First-principles data

Formula, Symmetry, System, Theory, Result
Nb5Pd4As4, "I4/m, No. 87", -, r2SCAN meta-GGA, density 9.39 g/cm³; energy above competing phases 77 meV/atom; cohesive energy 5.19 eV/atom; states at Fermi level 0.41 per eV per atom
FeO, Immm, start: HSE06, G0W0 from HSE06, band gap by G0W0 from HSE06 2.12 eV; least direct gap within one spin by G0W0 from HSE06 2.66 eV; splitting of the conduction edge between the spins by G0W0 from HSE06 0.00 eV; splitting of the valence edge between the spins by G0W0 from HSE06 0.00 eV
LaGaTeO6, P312, start: r²SCAN, G0W0 from r2SCAN, least direct gap by G0W0 from r2SCAN 6.10 eV; excess of the least direct gap over the band gap by G0W0 from r2SCAN 0.15 eV
Cu3TaPdTe4, "P-42m, No. 111", -, HSE06 hybrid DFT, calculated band gap 1.19 eV